First-principles data

According to LDA, a (010) slab of In₅NP₃As [Imm2, orthorhombic] (thickness t = 6.1 Å) (remark: doubtful: it includes the strain energy of another functional's geometry) has a surface formation energy of 0.83 J m-2.